Simulation summary

Within PBEsol, RuAl intermetallic (R-3m, no. 166) is found to have a density of states within about 0.4 eV of the Fermi level of 0.730 states/eV per atom, a Drude plasma energy (mean over directions) of 7.791 eV, a Drude plasma energy (in the basal plane) of 7.782 eV, a Drude plasma energy (along c) of 7.810 eV, a resistivity times mean free path, ρλ (mean over directions) of 5.638 10⁻¹⁶ Ω m² and a resistivity times mean free path, ρλ (in the basal plane) of 5.652 10⁻¹⁶ Ω m².
Within PBE+D3(BJ), the neutral Te self-interstitial (Te_i) in S3SnTeTi (P3m1, no. 156) (24-site supercell, all Δμ = 0 relative to the elemental phases) is found to have a formation energy of 2.27 eV.
the titanium sulfide TiS (P-6m2, no. 187) was studied in optB88-vdW, where its mean Fermi velocity equals 2.186 10⁵ m/s.
N substituting for O (N_O) (site 6 of 6) in potassium tantalum niobium oxide K3TaNb2O9 (Cm, no. 8) (11.1% N substitution) was studied in r2SCAN, where its net spin moment of the cell equals 1 μB.
Mn substituting for Ir (Mn_Ir) (next to 4 Co and 8 Ir) in CoIr intermetallic (P4/nmm, no. 129) (12.5% Mn substitution) was studied in PBE, where its density of states within about 0.4 eV of the Fermi level equals 1.197 states/eV per atom, its spin polarisation near the Fermi level equals -31.59 %, its net spin moment of the cell equals 16.2 μB and its largest spin moment on one atom equals 2.806 μB.
Within LDA, a neutral vacant Au site (Vac_Au) in strontium gold selenide SrAu2Se4 (I41/a, no. 88) (28-site supercell, all Δμ = 0 relative to the elemental phases) is found to have a formation energy of 1.74 eV.
Within PET-OMat-S (machine-learned potential), Ge4Pd5Pt3Si4 (Pm, no. 6) is found to have a bulk modulus of 139 GPa.
Within r2SCAN, ordered Si0.5Ge0.5O2 (P21, no. 4) is found to have a volume of 15.4 Å³/atom.
Mg3ZnCd2Te6 (P31m) was studied in PBE, where its hole mass (harmonic mean over directions) equals 0.285 m_e.
N substituting for O (site 3 of 3) in MgSiO3 (C2/m) (1 in 18) was studied in HSE06@PBE (remark: doubtful), where its calculated widest gap near the Fermi level equals 2.676 eV. In the lab, undoped MgSiO3 (enstatite, Pbca) shows a band gap of 8.8 eV (300 K, normal-incidence specular reflectance).
Within AM05, a (11-20)-oriented surface of manganese nickel telluride MnNiTe2 (R-3m, no. 166) (slab thickness = 3.8 Å) (remark: doubtful: it includes the strain energy of another functional's geometry) is found to have a surface energy of 0.56 J/m2.
Within LDA, a (110)-oriented surface of Fe2PtPd intermetallic (Pmmm, no. 47) (slab thickness = 8.7 Å) is found to have a density of states within about 0.2 eV of the Fermi level of 1.004 states/eV per atom and a largest spin moment on one atom of 2.902 μB.